compound, symmetry, theory, remark, "ΔG_f(200 °C) in the harmonic approximation, relative to solid Pd and black P [eV atom⁻¹]", "ΔG_f(300 °C) in the harmonic approximation, relative to solid Pd and black P [eV atom⁻¹]", "ΔG_f(400 °C) in the harmonic approximation, relative to solid Pd and black P [eV atom⁻¹]"
Pd15P2 (palladium phosphide), R-3, RPBE//rev-vdW-DF2, not checked against measurements; counts from a falsely ferromagnetic state of an element, -0.271, -0.274, -0.276